vdW-DF gives Sc3Pt2Ga in Immm (+1% biaxial strain in the (010) plane) a calculated band gap of 0.00 eV.